When Mo3Nb3Al2C4 in P-3m1 (-1.5% uniaxial strain along [11-20]) is calculated with LAK, the mean atomic volume is 13.2 A^3/atom.

When orthorhombic C1 Ge1 Sn1 V1 in Pmm2 is calculated with DFT-PBE, the mean atomic volume is 19.1 A^3/atom.